First-principles data

K2NaAlP2 (space group Ibam)
functional: HSE06
computed minimum vertical gap between the valence and conduction bands: 2.74 eV